DFT results

Compound, Space group, Case, Method, Remark, Result
enargite-type Cu3PS4, -, "Sb incorporated on the S sublattice (site 2 of 3), 12.5% Sb substitution", DFT-PBEsol, -, calculated E_LUMO − E_HOMO 0.000 eV
1T-TiS2, -, "Ge incorporated on the S sublattice, on 1 of 18 sublattice sites", DFT-HSE06, -, calculated E_LUMO − E_HOMO 0.000 eV
Ba2CdH6, I4/mmm, "neutral vacant H site (2-fold site), supercell size: 36 atoms", DFT-HSE06, -, calculated E_LUMO − E_HOMO 0.000 eV
Mg2ZrTiO6, P4mm, "V substituting for Ti, 1 in 4", DFT-HSE06, -, calculated E_LUMO − E_HOMO 3.686 eV; net magnetic moment of the simulation cell (spin only) 1 Bohr magnetons; largest atomic spin magnetic moment 0.779 Bohr magnetons
Hg5S3Se2, C2, "Cl substituting for S (site 2 of 2), 11.1% Cl", DFT-HSE06, -, calculated E_LUMO − E_HOMO 0.000 eV
Ba2LaTaO6, R-3, "Ce incorporated on the Ba sublattice, 25% Ce substitution", HISS, -, calculated E_LUMO − E_HOMO 0.648 eV; net magnetic moment of the simulation cell (spin only) 2 Bohr magnetons; largest atomic spin magnetic moment 1.013 Bohr magnetons
KLi6TaO6, R-3m, "neutral vacant K site, supercell size: 56 atoms", DFT-HSE06, "doubtful: the run may have ended in a false, metastable or unconverged electronic or spin state", calculated E_LUMO − E_HOMO 0.000 eV
c-Zr3N4, -, "Co incorporated on the Zr sublattice, on 1 of 12 sublattice sites", DFT-HSE06, -, calculated E_LUMO − E_HOMO 0.000 eV